{"formula": "alpha-alumina", "sg": "No. 167", "case": "vacant aluminum site, charge +1, spin 1, about C1 symmetry, nucleus: Al with 6 O at 1.84 to 1.96 Å, 1.91 Å from the atom with the most spin", "xc": "PBEsol on HSE06 geometries", "remark": "the state is in doubt", "e²qQ/h of ²⁷Al [MHz]": 7.03, "net spin within the atom's Voronoi cell [electrons]": -0.003}
{"formula": "wurtzite aluminum nitride", "case": "silicon on the nitrogen site, charge +2, spin 3/2, about C3v symmetry, nucleus: Al with 4 N at 1.86 to 2.11 Å, 1 Si at 2.42 Å and 3 Al at 2.61 Å, 2.42 Å from the atom with the most spin", "xc": "r2SCAN on HSE06 geometries", "e²qQ/h of ²⁷Al [MHz]": 11.4, "net spin within the atom's Voronoi cell [electrons]": 0.067}